Calculated properties

1. C20H18 (C2): PBE0 theoretical band gap E_g 4.6 eV
2. Ag2S (#63): PBEsol bulk modulus B_0 33 GPa
3. Ni6Pd2CoFe3 (#99): HSEsol total magnetic moment per atom 1.5 μ_B/atom
4. Ni4Pt3Co2Mn3 (#10), [100], [010] shear strain component = +1.12%: vdW-DF2 theoretical band gap E_g 0.0 eV
5. CS2 (#62), under an applied pressure of 0.5 GPa: rVV10 minimum optical phonon frequency ω_min at the Γ point (imaginary modes negative) 28.63 cm⁻¹
6. HfZrIr6B (F-43m): AM05 density of states within about 0.2 eV of the Fermi energy 0.390 states/eV per atom
7. HfMnPt2 (P4/mmm): MS2 theoretical band gap E_g 0.0 eV
8. LiCd2AlSe4 (I-4): PET-MAD-S 1.6 (machine-learned potential) bulk modulus B_0 44 GPa